non-crystalline In–Ga–Zn oxide with [In]:[Ga]:[Zn] = 3:1:2, O atom (bonded to 1 In, 1 Ga and 1 Zn; 1.64 Å from the defect) at interstitial H (charge +1; as a hydroxyl; nearest metals Ga at 2.4 Å, In at 2.6 Å, In at 2.6 Å, Zn at 2.7 Å and In at 2.8 Å) / HSE06 on r²SCAN geometries (remark: such values missed their lab check; a learned potential made the glass) / ¹⁷O quadrupole coupling C_Q (eQV_zz/h): 4.42 MHz
gaseous CH3C(CH2)2 / ωB97M-V//ωB97X-D3(BJ) (remark: not checked against measurements) / first adiabatic ionization energy: 7.79 eV
otherwise H-terminated Ge(001)-(2×1), reaction Si2H5* → SiH* + SiH4(g) (elimination from an adsorbed fragment; the group's SiH3 leaves with one of its own H atoms) at the two atoms of one dimer (Ge-Si2H5 and Ge-H), in-plane supercell area 2.56 nm² / r²SCAN+rVV10 / TS distance between the Si and H atoms that become bonded: 1.51 Å / d(Si–Si) at the TS (bond cleaved): 3.12 Å / transition-state interatomic distance of the Si–H bond broken in the reaction: 2.15 Å / lower bound on the imaginary frequency of the transition state: 76 cm-1
α-cristobalite SiO₂(101) with 4.9 single Si-OH groups per nm², reaction O-BCl2* + NH3 → O-BCl(NH2)* + HCl (co-reactant's ligand exchange; following O-H* + BCl3 → O-BCl2* + HCl; the grafted B is bonded to one O of the surface), in-plane supercell area 1.63 nm² / rev-vdW-DF2//r²SCAN+rVV10 (remark: r2SCAN+rVV10 missed its lab check on barriers) / E_a from the adsorbed state: 0.95 eV / transition state energy with respect to the isolated reactants: -0.52 eV
delta′-LiAl₃ / PBEsol / unit-cell edge length a: 4.0003 Å [experimental value: a = 4.01 Å (δ' (L12))]
α-Al2O3 (R-3c), Hf on Al's site next to interstitial H, charge 0, atom: Al with 1 H at 1.77 Å and 6 O at 1.88 to 2.06 Å, 1.8 Å from the defect / HSE06 ΔSCF on r²SCAN geometries (remark: such values missed their lab check, which had only other elements) / Al 2p binding energy shift with respect to the pristine bulk: 0.14 eV
gas-phase DEA reaction e⁻ + SnI → Sn + I⁻ / ωB97M-V//ωB97X-D3(BJ) (remark: not checked against measurements; an atom's spin-orbit lowering may be too small) / minimum energy thermochemically required for the reaction at 0 K: -0.26 eV
B20 AlPt (P2₁3), orientation-averaged, single crystal, diffuse surface scattering (p = 0) / r²SCAN+SOC + a Boltzmann size-effect model (remark: not checked against measurements; its bulk resistivity comes from a calculation that missed its lab check; leaves out conduction by topological surface states) / 295 K resistivity of a square nanowire, 5 nm × 5 nm cross-section: 108 μΩ·cm / 295 K resistivity of a square nanowire, 10 nm × 10 nm cross-section: 68.9 μΩ·cm / 295 K resistivity of a square nanowire, 20 nm × 20 nm cross-section: 48.6 μΩ·cm / 295 K resistivity of a square nanowire, 50 nm × 50 nm cross-section: 36.4 μΩ·cm
CoSi₂(111) without adsorbates, its outer trilayer consisting of one Co plane between two Si planes, surface Co atom (bonded to 7 Si, and to Si of the adsorbate; 0.5 Å below the adsorbate-free surface's top heavy atom; one of 2 alike) beside reacted trisilylamine (split into H7NSi3 (on Co and Si), H (on Co) and H (on Co and Si)), 0.91 nm⁻² coverage / RPBE ΔSCF on r²SCAN+rVV10 geometries (remark: its lab check passed, but had no case like this; its calibration, in a metal, may not carry over; other products may be lower) / Co 2p3/2 XPS peak position on a Fermi-referenced binding-energy scale calibrated with one measured line: 778.90 eV
amorphous In-Ga-Zn oxide (In:Ga:Zn = 1:3:6), hydroxyl's O at interstitial H (charge +1) / r²SCAN ΔSCF (remark: a learned potential made the glass; some sites aren't minima in HSE06; some sites include a lasting rearrangement of the glass) / dispersion (1 s.d.) of oxygen 1s core-level shifts among 15 sites: 0.42 eV
wurtzite AlN with La on 16.7% of the cation sites, stress-free, one quasi-random Al40La8N48 cell / HSE06 / low-frequency dielectric constant for E ⊥ c, clamped cell: 10.90 / c-axis static dielectric constant, strain-clamped: 12.90
gas-phase negative ion formation via e⁻ + TiHCl₂ → TiHCl⁻ + Cl / CCSD(T)//ωB97X-D3(BJ) (remark: not checked against measurements; a ground state's spin is unsure) / minimum energy thermochemically required for the reaction at 0 K: 3.91 eV
monoclinic HfO2(001) on amorphous SiO2, Hf atom (bonded to 6 O at 1.94 to 2.20 Å; 2.1 Å from the defect's centre; 1.2 Å into the monoclinic HfO2 from the interface) at an O vacancy with added 2 H (charge +4; 1.6 Å into the monoclinic HfO2 from the interface) in a stack / PBEsol ΔSCF on HSE06 geometries (remark: atoms' shifts narrowly missed their lab check; one small model of the interface; the passivant doesn't stay bonded at the defect; a final state kept from drawing electrons into an empty level; the frozen core made Hf's shifts 21% too large in test molecules) / shift in the hafnium 4f binding energy from its average in the interior of the monoclinic HfO₂ in the structure without the defect: 2.18 eV / initial-state component of the Hf 4f CLS vs. the mean line in the interior of pristine m-HfO₂: 2.13 eV / total minus initial-state Hf 4f binding-energy shift, both referenced to the average inside monoclinic HfO₂ without the defect: 0.05 eV
gas-phase dissociative ionization e⁻ + Fe(CO)4(CNMe) → Fe(CO)3(CNMe)⁺ + CO + 2 e⁻, CNMe: methyl isocyanide / PBE0-D3(BJ)//ωB97X-D3(BJ) (remark: the double hybrid and the other functionals disagree; a ground state's spin is unsure) / minimum energy thermochemically required for the reaction at 0 K: 8.00 eV
BHN(C(CH₃)(NCH(CH₃)₂))(CH(CH₃)₂)* on Cu(111) / rev-vdW-DF2 / net Bader charge of the adsorbate: -0.14 e / ΔΦ_ads at an area of 1.41 nm² per adsorbate: -1.33 eV / harmonic ν_max of the adsorbate: 3144 cm-1
gas-phase reaction SiH3OCH(CH3)2 → CH3C(CH3)O + SiH4 / rev-vdW-DF2//PBE0-D3(BJ) (remark: not checked against measurements) / reaction enthalpy at 298 K: 118.6 kJ mol⁻¹
CCN adsorption on Ru/Si-terminated CsCl-type RuSi(110) / r²SCAN+rVV10//rev-vdW-DF2 (remark: the same calculation in rev-vdW-DF2 missed its lab check) / formation energy E_f with respect to gaseous CH₄, NH₃ and H₂: 5.10 eV
gaseous H2CN, name: methaniminyl radical / B2GP-PLYP-D3(BJ)//ωB97X-D3(BJ) / adiabatic electron affinity (EA_a): 0.49 eV
the aqueous equilibrium [Au(OH)(H2O)] ⇌ [Au(OH)2]⁻ + H⁺ / ωB97M-V/C-PCM//B3LYP-D4 with no outer waters and a literature proton hydration energy (remark: the same calculation in ωB97M-V/SMD missed its lab check) / −log K_a at 25 °C: 6.9
gas-phase reaction SnMe3(Me-amd) → SnMe2(Me-amd) + Me, Me-amd: N,N'-dimethylacetamidinato / a collision-limit estimate on ωB97M-V//PBE0-D3(BJ) (remark: not checked against measurements) / upper bound on log10(k∞/s⁻¹) at 200 °C: -12.6 / upper bound on log10(k∞/s⁻¹) at 300 °C: -7.1 / upper bound on log10(k∞/s⁻¹) at 400 °C: -3.2
the reaction Hf(NH)I4* → Hf(NH)I3* + I* on Hf/N-terminated HfN(100) / r²SCAN+rVV10//rev-vdW-DF2 (remark: the same calculation in rev-vdW-DF2 missed its lab check; the program warned about an electronic state) / forward barrier E_a,fwd, referenced to the adsorbed reactant: 0.33 eV
amorphous InGaZnO4 of low density (4.75 g/cm³), Zn atom (bonded to 3 O; 3.67 Å from the defect) at an O vacancy (charge +2; the missing O was bonded to 3 In; nearest metals In at 2.2 Å, In at 2.3 Å, In at 2.6 Å, Ga at 3.3 Å and Zn at 3.7 Å) / LAK on r²SCAN geometries (remark: such values missed their lab check; a learned potential made the glass; includes a lasting rearrangement of the glass) / C_Q(⁶⁷Zn): 52.3 MHz
bare NiSi(010), in the setting Pnma, whose b is the shortest axis, surface Ni atom (bonded to 4 Si, and to C and Mo of the adsorbate; 0.1 Å above the adsorbate-free surface's top heavy atom) beside intact adsorbed Mo(CO)6, coverage 0.89 per nm² / r²SCAN ΔSCF on r²SCAN+rVV10 geometries (remark: its lab check passed, but had no case like this; the thin slab distorts; the surface is metastable, as it has a lower form; at best metastable, as a reacted form is lower; a bond of the surface opens) / Ni 2p3/2 BE shift from the substrate signal: -0.58 eV / Ni 2p3/2 XPS shift due to initial-state effects, measured from the substrate's own peak: -0.53 eV / final-state term of ΔE_B(Ni 2p3/2) relative to the substrate peak: -0.05 eV
Ruddlesden-Popper Ca3Zr2O7, (001) film at 0% biaxial strain, space group Cmc21, the ideal Ruddlesden-Popper cell's axes a ≤ b / PBEsol on r²SCAN+rVV10 geometries (remark: not checked against measurements) / average a-axis dynamical effective charge of oxygen: -2.66 e / avg. O Born effective charge (BEC, bb component): -2.66 e / Born effective charge along c averaged over all O ions: -2.55 e